Q: What does r2SCAN with the coupling to phonons give for NiBe$_{3}$ in P2$_{1}$/m, no. 11?
A: The electronic heat capacity coefficient calculated with r2SCAN, after any correction for spin-orbit interaction is 3.38 mJ/(mol K²).

Q: What does r2SCAN with the coupling to phonons give for Ba$_{9}$O$_{8}$ in I4/mmm, no. 139 (spin-orbit: if heavy)?
A: The electronic heat capacity coefficient calculated with r2SCAN, after any correction for spin-orbit interaction is 9.67 mJ/(mol K²).

Q: What does r2SCAN with the coupling to phonons give for Sc$_{2}$ZrBC$_{3}$ in P4/mmm, no. 123 (spin-orbit: if heavy)?
A: The electronic heat capacity coefficient calculated with r2SCAN, after any correction for spin-orbit interaction is 5.67 mJ/(mol K²).

Task: estimate the r2SCAN with the coupling to phonons result for Zr$_{8}$N$_{5}$ in P-4m2, no. 115.
Answer: electronic heat capacity coefficient calculated with r2SCAN, after any correction for spin-orbit interaction 14.54 mJ/(mol K²)

Task: estimate the Eliashberg theory (on r2SCAN's linear response, with PBEsol's spin-orbit correction) result for Nb$_{3}$W in Pmma, no. 51.
Answer: electronic heat capacity coefficient calculated with r2SCAN, after any correction for spin-orbit interaction 19.28 mJ/(mol K²), superconducting transition temperature from anisotropic Eliashberg theory in r2SCAN, including any correction for spin-orbit coupling 6.9 K, λ 0.85, superconducting transition temperature from isotropic Eliashberg theory 6.6 K, superconducting gap variation across the Fermi surface (r2SCAN, SOC-corrected where applicable) 32 % and clean-limit λ$_{L}$ (r2SCAN, SOC-corrected where applicable) 35 nm

Q: What does r2SCAN with the coupling to phonons give for ZrNbN in P4/nmm, no. 129 (spin-orbit: if heavy)?
A: The electronic heat capacity coefficient calculated with r2SCAN, after any correction for spin-orbit interaction is 8.26 mJ/(mol K²).

Task: estimate the r2SCAN with the coupling to phonons result for Mg$_{2}$Ti$_{6}$Zn in I4/mmm, no. 139 (spin-orbit: if heavy).
Answer: electronic heat capacity coefficient calculated with r2SCAN, after any correction for spin-orbit interaction 28.37 mJ/(mol K²)

Task: estimate the r2SCAN with the coupling to phonons result for Sc4ZrC2N3 in R-3m (spin-orbit: if heavy).
Answer: electronic heat capacity coefficient calculated with r2SCAN, after any correction for spin-orbit interaction 5.55 mJ/(mol K²)

Task: estimate the r2SCAN with the coupling to phonons result for Ti$_{2}$Nb$_{7}$Ag$_{3}$Cd$_{4}$ in P4/mmm, no. 123 (spin-orbit: if heavy).
Answer: electronic heat capacity coefficient calculated with r2SCAN, after any correction for spin-orbit interaction 67.33 mJ/(mol K²)

Task: estimate the r2SCAN with the coupling to phonons result for LiAg$_{2}$Ge in Fm-3m, no. 225 (spin-orbit: if heavy).
Answer: electronic heat capacity coefficient calculated with r2SCAN, after any correction for spin-orbit interaction 3.44 mJ/(mol K²)

Q: What does r2SCAN with the coupling to phonons give for Ti$_{5}$ON$_{4}$ in I4/m, no. 87 (spin-orbit: if heavy)?
A: The electronic heat capacity coefficient calculated with r2SCAN, after any correction for spin-orbit interaction is 14.43 mJ/(mol K²).

Q: What does r2SCAN with the coupling to phonons give for Mg$_{3}$B$_{5}$C in P-6m2, no. 187 (spin-orbit: if heavy)?
A: The electronic heat capacity coefficient calculated with r2SCAN, after any correction for spin-orbit interaction is 5.02 mJ/(mol K²).

Task: estimate the r2SCAN with the coupling to phonons result for Ti$_{4}$SiN$_{3}$ in P6$_{3}$/mmc, no. 194.
Answer: electronic heat capacity coefficient calculated with r2SCAN, after any correction for spin-orbit interaction 12.99 mJ/(mol K²)

Q: What does r2SCAN with the coupling to phonons give for Y$_{3}$CO in C2/m, no. 12 (spin-orbit: if heavy)?
A: The electronic heat capacity coefficient calculated with r2SCAN, after any correction for spin-orbit interaction is 6.01 mJ/(mol K²).

Q: What does Eliashberg theory (on r2SCAN's linear response, with PBEsol's spin-orbit correction) give for CaPt$_{2}$Al$_{2}$ in I4/mmm, no. 139?
A: The electronic heat capacity coefficient calculated with r2SCAN, after any correction for spin-orbit interaction is 6.10 mJ/(mol K²), the superconducting transition temperature from anisotropic Eliashberg theory in r2SCAN, including any correction for spin-orbit coupling is 0.0 K, the λ is 0.32, the superconducting transition temperature from isotropic Eliashberg theory is 0.0 K, the λ × mean-squared phonon energy from r2SCAN (SOC correction included, if any) is 133 meV² and the r2SCAN logarithmically averaged phonon energy ħω_log, with the spin-orbit coupling correction if any is 12.8 meV.

Q: What does r2SCAN with the coupling to phonons give for NiGaGe in F-43m, no. 216 (spin-orbit: if heavy)?
A: The electronic heat capacity coefficient calculated with r2SCAN, after any correction for spin-orbit interaction is 3.40 mJ/(mol K²).